{"compound": "monoclinic HfO2", "space_group": "P21/c", "system": "Al on Hf's site, charge +1, no free-carrier scattering, 1e20 defects/cm³, 300 K, relaxation-time approximation", "method": "HSE06 (partly with r²SCAN force constants) + T-matrix and Boltzmann transport", "remark": "the same calculation in r2SCAN missed its lab check on dopants that give free carriers; the defect's scattering is probably a little low; the host's anharmonic force constants fit less well than usual; rough, as a distortion around the defect is nearly unstable", "cut-off frequency below which phonon modes account for 50% of the lattice heat conduction [THz]": 2.3, "phonon mean free path (MFP) at which cumulative κ reaches 50% of the total [nm]": 22}
{"compound": "AlCl3* → AlCl2* + Cl* on Ir(111)", "method": "RPBE//rev-vdW-DF2", "remark": "this method puts whole depositions too far uphill", "energy change of the surface reaction, each species adsorbed on its own [eV]": 0.05}
{"compound": "the reaction SiH3CH3* → SiH2CH3* + H* on Si-terminated C54-TiSi2(111)", "method": "harmonic transition-state theory on r²SCAN+rVV10//rev-vdW-DF2", "remark": "the same calculation in rev-vdW-DF2 missed its lab check on barriers; only an estimate, as no saddle converged", "log10 of the forward rate constant in s⁻¹ at 200 °C": 12.1, "log10 of the forward rate constant in s⁻¹ at 300 °C": 12.0, "log10 of the forward rate constant in s⁻¹ at 400 °C": 12.0, "log10(k_rev/s⁻¹) at 300 °C, per site at unit coverages": 8.9, "log10 of the reactive sticking probability at 300 °C": -0.3}
{"compound": "Zr5Sn3C", "space_group": "P63/mcm, no. 193", "system": "r2SCAN structure", "method": "LAK", "areal ballistic conductance for transport normal to the (0001) plane [×10¹⁵ S/m²]": 0.437, "areal ballistic conductance for transport normal to the (10-10) plane [×10¹⁵ S/m²]": 0.255, "areal ballistic conductance for transport normal to the (11-20) plane [×10¹⁵ S/m²]": 0.258, "areal ballistic conductance for transport normal to the (10-11) plane [×10¹⁵ S/m²]": 0.392}
{"compound": "the gas-phase dissociative ionization e⁻ + SiH2(NHtBu) → SiH2⁺ + NHtBu + 2 e⁻", "method": "PBE0-D3(BJ)//ωB97X-D3(BJ)", "remark": "not checked against measurements", "Eth (thermochemical, 0 K) [eV]": 12.27}
{"compound": "CCCC(CF)O adsorbed on Al-terminated θ-CuAl2(001)", "method": "rev-vdW-DF2", "remark": "the surface itself rearranges", "minimum bond length from adsorbed-species carbon to surface aluminum [angstrom]": 1.96, "minimum bond length from adsorbed-species oxygen to surface aluminum [angstrom]": 1.79, "minimum bond length from adsorbed-species fluorine to surface aluminum [angstrom]": 1.95, "length of the longest C-C bond within the adsorbed species [angstrom]": 1.42, "carbon–oxygen bond length in the adsorbate [angstrom]": 1.35, "carbon–fluorine bond length in the adsorbate [angstrom]": 1.54}
{"compound": "indium zinc oxide (amorphous, 1 In per 1 Zn)", "system": "In atom (with a share of the trapped electrons; neighbours O at 2.13, 2.15 and 2.25 Å; nearest metal Zn at 2.82 Å; 5.15 Å from the defect) at an O vacancy holding one H (charge -1; as H on metal; the missing O was bonded to 2 In and 1 Zn; nearest metals In at 1.9 Å, Zn at 2.1 Å, In at 2.2 Å, In at 3.2 Å and Zn at 3.6 Å)", "method": "r²SCAN", "remark": "not checked against measurements; a learned potential made the glass; the structure isn't a minimum in HSE06; it may ionize in a larger cell; metals trap two of the electrons, and in HSE06 such forms are almost never as stable as charge +1; without the cell's charged background, about 0.2 eV higher per unit of positive charge; with the core hole its sign may differ", "initial-state In 1s core-level binding energy shift relative to the In average in the defect-free film [eV]": 0.12, "defect-induced initial-state shift in the In 1s binding energy of the same atom [eV]": 0.09}
{"compound": "Ta3N5 glass", "system": "reaction Ta-N + H2O → Ta-OH + H-N of one molecule with one Ta-N bond, at one 2.09 Å bond picked as typical, with the attacked Ta bonded to 5 N, and the leaving N to 4 Ta at angles of 97°, 99° and 148° to the bond", "method": "r²SCAN on r²SCAN+rVV10 geometries", "remark": "barely checked against measurements; a learned potential made the glass; other bonds change too; probably about 0.2 eV too low, to judge by coupled cluster on molecules; the search is unsure in glasses with a metal; the attacked bond doesn't fully break", "ETS (vs. free gas + empty glass) [eV]": 0.55, "ΔE‡ relative to the molecule's lowest minimum beside the bond [eV]": 0.83}